Calculated properties

Formula, System, Functional, Remark, "Reverse activation barrier, Ea,rev [eV]"
"bare (001) face of tetragonal-phase SrTiO3, terminated by a TiO2 plane", "etch step *TiCl + HCl(g) → *TiCl-Cl + H (on 1 O) (HCl splitting its H-Cl bond; once the site has reacted with 1 HCl), lateral cell area of 1.21 nm²", r2SCAN+rVV10, not checked against measurements; a higher saddle may lie on the way; other bonds change too; the product isn't quite the equation's; the saddle covers only a later part of the step; the saddle covers only part of the step; the saddle may be that of another motion, 1.23